{"compound": "LiVP2Se6", "space_group": "C2", "method": "r²SCAN", "calculated E_g [eV]": 0.3}